At the r2SCAN meta-GGA level, an O_N-B_Si pair in beta-silicon nitride (charge 0, Cs symmetry, atom: the defect's O, with 2 Si as neighbours) shows a largest principal self-force constant with all other atoms frozen of 44.2 eV/Å², a middle eigenvalue of the on-site force-constant matrix with all other atoms held fixed of 16.0 eV/Å² and an on-site force constant along the softest direction (all other atoms fixed) of 7.86 eV/Å².
At the r2SCAN+rVV10 level, the reaction [C4H7O]* + Ru(tmm)(CO)3 → [C4H7O]Ru(tmm)(CO)2* + CO (Ru(tmm)(CO)3 = tricarbonyl(trimethylenemethane)ruthenium) at a full inhibitor layer of butanal (bound by butanal → C4H7O* + ½ H2; 5.6 per nm²) on clean (100)-oriented TiN surface (1.78 nm² cell) (remark: an unconfirmed saddle) shows a reacting Ru–O bond distance at the saddle point of 2.63 Å and a reacting Ru–C bond distance at the saddle point of 2.58 Å.
At the rev-vdW-DF2//r2SCAN+rVV10 level, (cyclopentadienyl)tris(dimethylamido)hafnium adsorbed on a full inhibitor layer of butanethiol (bound by BuSH → C4H9* + S* + ½ H2; 2.7 per nm²) on clean W(110) (1.48 nm² cell) (remark: not checked against measurements) shows an energy change on adsorption of the intact molecule (negative if bound) of -0.81 eV.
At the HSE06 on r2SCAN geometries level, an In atom (bonded to 6 O; 2.66 Å from the defect) at interstitial H (charge -1; as H on metal; nearest metals Zn at 1.6 Å, Zn at 2.0 Å, In at 2.7 Å, Ga at 2.8 Å and Zn at 3.1 Å) in amorphous InGaZnO4 (cooled at 270 K/ps) (remark: such values missed their lab check, which had only other elements; a learned potential made the glass; usually not the lowest form at this charge; includes a lasting rearrangement of the glass) shows a ¹¹⁵In quadrupolar coupling constant C_Q of -269 MHz.
At the RPBE-D3//r2SCAN+rVV10 level, MeOH adsorbed on Si(100)-(2×1), with one F on each dimer atom (coverage 0.85 per nm², intact) (remark: not checked against measurements) shows a binding energy to the surface (negative if bound) of -0.40 eV.
According to r2SCAN meta-GGA, P42/nmc-phase Hf0.5Zr0.5O2 whose cation sites are 6.25% Ga and whose O sites are 1.56% vacant, the vacancies compensating the dopant (clamped to the polar phase's (111) plane at +3% biaxial strain, in its own lowest orientation, one quasi-random Hf15Zr15Ga2O63 cell) (remark: not checked against measurements; the tetragonal cell is distorted, and is tetragonal only on average) has a mean optical dielectric constant of 4.75.
According to RPBE, intermetallic Li2MgIn (Fm-3m, No. 225) (remark: not checked against measurements) has a Fermi surface area (both spin channels included) of 26.4 Å⁻², an average carrier speed at the Fermi level of 10.0 ×10⁵ m/s and a density of states at the Fermi level of 0.329 states/(eV atom).
At the DFT-LDA level, P42/nmc-phase Hf0.5Zr0.5O2 whose cation sites are 6.25% Sc and whose O sites are 1.56% vacant, the vacancies compensating the dopant (clamped to the polar phase's (001) plane at 0% biaxial strain, in its own lowest orientation, one quasi-random Hf15Zr15Sc2O63 cell) (remark: the same calculation in r2SCAN+rVV10 missed its lab check; linear only in small fields; functionals disagree widely) shows a direction-averaged clamped-strain static permittivity of 49.9, an out-of-plane static dielectric constant (constant strain, c axis in plane) of 63.0, a smallest principal value of εr^S (static) of 20.0, a middle principal static relative permittivity at fixed strain of 61.0 and a maximum principal value of the clamped static dielectric tensor (constant strain) of 68.8.
According to one-shot HSE06 on r2SCAN+rVV10 orbitals and geometries, an isolated slab with 5 metal-atom layers built from bulk P21/c HfO2 in the (-111) orientation (with 2 × (O replaced by NH) on each face per 44 Å² cell) (remark: not checked against measurements) has a surface formation energy (mean of both faces, relative to the crystal and free NH3 and H2O at 0 K) of 1.8 J/m², a relative energy ΔE with the bulk m-phase (P21/c) and isolated NH3 and H2O at 0 K as reference states of 489.7 meV per cation and an energy per O-to-NH exchange on the clean film by reaction with NH3 and loss of H2O (products minus reactants) of 0.912 eV.
At the scalar-relativistic MP2 level, an isolated pair of neutral Cr and Cs atoms (lowest electronic state found, relative to the separate atoms) (remark: not checked against measurements; less sure, as one determinant describes the pair poorly) shows an interaction potential at an internuclear distance of 3 Å of -0.167 eV.
According to transition-state theory on optB88-vdW//r2SCAN+rVV10, the reaction O-H* + GaCl3 → O-GaCl2* + HCl at a full inhibitor layer of (dimethylamino)trimethylsilane (bound by SiMe3(NMe2) + H* → SiC3H9* + C2H7N; 2.7 per nm²), less one molecule per cell, on amorphous Al2O3 film surface with an areal OH density of 7.2/nm² (1.11 nm² cell, gas at 10 Pa) (remark: not checked against measurements; from a constrained structure, not a true saddle; one patch of a glass that a learned potential made; the slab has a lower form; the true top may be higher; with estimated vibrations) has a log10 of the site-normalized net reaction rate in s⁻¹ at 150 °C, with competing channels neglected of -1.8, a log10 of the site-normalized net reaction rate in s⁻¹ at 250 °C, with competing channels neglected of 1.0 and a log10 of the site-normalized net reaction rate in s⁻¹ at 350 °C, with competing channels neglected of 2.9.
According to RPBE//rev-vdW-DF2, the reaction Al(N(CH3)2)(iPr-amd)* → Al(iPr-amd)* + N(CH3)2* on Al-terminated θ-CuAl2(001) (iPr-amd: N,N'-diisopropylacetamidinate) (remark: the top lies below the separated reactants or products) has an activation energy (Ea) relative to the adsorbed reactant state of 0.84 eV.
At the r2SCAN on HSE06 geometries level, a Ru_In center in c-indium oxide (charge +2, spin 3/2, on the In site with 6 O at a mean 2.18 Å, about S6 symmetry, nucleus: Ru with 6 O at 1.96 to 1.97 Å, part of the defect and with the most spin) (remark: transition-metal guests' couplings missed their lab check; the orbital term is left out, and may be large) shows an A_iso(¹⁰¹Ru) of 61.3 MHz and a b(¹⁰¹Ru) [A∥ = a + 2b] of -1.07 MHz.
According to HSE06-D3//r2SCAN+rVV10, AlH3(NMe3) adsorbed on α-cristobalite SiO2(101) with 4.9 single silanols per nm² (coverage 0.61 per nm², intact) (remark: the same calculation in r2SCAN+rVV10 missed its lab check) has a binding energy to the surface (negative if bound) of -0.94 eV.
According to r2SCAN+rVV10//rev-vdW-DF2, Ru(C2H4)Cp(CO)2 adsorbed on Ru(10-15) (remark: the same calculation in rev-vdW-DF2 missed its lab check; some starts fell apart, so it may be short-lived) has a reaction energy to form it from solid ruthenium and gaseous CH4, H2O and H2 of 7.47 eV.
At the HSE06-D3(BJ)//r2SCAN+rVV10 level, the reaction Hf* + 4 F* + 3 CH3OH(g) → Hf vacancy + HfF(OCH3)3(g) + 3 HF(g) at a top Hf atom (originally bonded to already come out onto the surface, 6.3 Å from its site, and has 6 F) on fluorinated m-HfO2(-111), F areal density 18.3 × 10¹⁴ cm⁻² (in a rebuilt form of the surface, 1.31 nm² cell) (remark: r2SCAN+rVV10 missed its lab check on which materials etch; the surface has many rebuilt forms, and lower ones may exist; the surface is metastable, as it has a lower form) shows a net reaction energy per atom removed of 3.82 eV.
According to optB88-vdW//rev-vdW-DF2, the surface step CH3NH(ads) → CH3(ads) + NH(ads) on CsCl-structured RuSi(110) with mixed Ru/Si termination (remark: the same calculation in rev-vdW-DF2 missed its lab check) has an activation energy (Ea) relative to the adsorbed reactant state of 1.77 eV.
According to optB88-vdW//rev-vdW-DF2, P/δ-Ni2Si(100), Ni-terminated, axes b < a < c (1.05 nm² cell) (remark: not checked against measurements) has a mean energy of formation per adsorbate from PH3(g) and H2(g) at 1.0 per nm² of -1.28 eV, a mean energy of formation per adsorbate from PH3(g) and H2(g) at 3.8 per nm² of -1.05 eV, a mean energy of formation per adsorbate from PH3(g) and H2(g) at 5.7 per nm² of -0.96 eV, a mean energy of formation per adsorbate from PH3(g) and H2(g) at 7.6 per nm² of -0.87 eV, a mean energy of formation per adsorbate from PH3(g) and H2(g) at 9.6 per nm² of -0.80 eV and a mean energy of formation per adsorbate from PH3(g) and H2(g) at 13.4 per nm² of -0.58 eV.
According to r2SCAN+rVV10//rev-vdW-DF2, the reaction TiCpCl* → TiCl* + (Cp)* on Al-terminated Al3Ti(110) (remark: the same calculation in rev-vdW-DF2 missed its lab check; only an estimate, as no saddle converged) has an activation energy (Ea) relative to the adsorbed reactant state of 1.54 eV.
According to ωB97M-V/C-PCM//B3LYP-D4, Ge-H oxidation of GeH(GeH3)F-H (Ge cluster model) by CH3COOOH(aq) (3 further explicit waters, etchant at 1 mol/L, multistep oxidation) (remark: this method missed its lab check; no saddle was found, so a constrained structure stands in for it) has a G(TS1) − G(separated reactants) for Ge–O formation at 25 °C of 40.7 kJ mol⁻¹.
At the r2SCAN-D4/SMD//B3LYP-D4 level, Si-Si scission by H2O(l) (Si model cluster: Si(OH)3-SiH3) (no further explicit waters, etchant at 1 mol/L, direct path with no adduct) (remark: this method missed its lab check; the change with temperature is unreliable) shows a base-10 logarithm of the per-bond Eyring rate (s⁻¹) in neat water at 80 °C of -9.4 and a base-10 logarithm of the per-bond Eyring rate (s⁻¹) in neat water at 160 °C of -6.0.
At the DFT (PBEsol) level, polar orthorhombic HfO2 with Ce substituting for 6.25% of the cations (clamped to the polar phase's (001) plane at -2% biaxial strain, in its own lowest orientation, one quasi-random Hf30Ce2O64 cell) (remark: not checked against measurements) shows a min(apc, bpc, cpc) of 4.944 Å, an intermediate pseudocubic lattice parameter of 5.142 Å and a length of the longest pseudocubic cell edge of 5.267 Å.
According to B2GP-PLYP-D3(BJ)//ωB97X-D3(BJ), the gas-phase dissociative electron attachment e⁻ + GeMe2 → GeMe⁻ + CH3 (remark: not checked against measurements; a structure keeps a stray imaginary mode) has a 0 K thermochemical threshold energy of 1.94 eV.
According to rev-vdW-DF2 on r2SCAN+rVV10 geometries, the reaction B-O + HF → B-F + H-O of one molecule with one B-O bond in borophosphosilicate glass with three B and two P to 14 Si (modelled as Si28B6P4O75) (at one 1.35 Å bond picked as typical, with the attacked B bonded to 3 O, and the leaving O to 1 B and 1 Si at an angle of 142° to the bond) (remark: barely checked against measurements; the glass is a bond-switching model; probably about 0.2 eV too low, to judge by coupled cluster on molecules; the highest of 2 saddles) has a reaction barrier measured from the free molecule and the empty glass of 0.79 eV and an activation energy Ea from the lowest-energy pre-reaction state at the bond of 1.19 eV.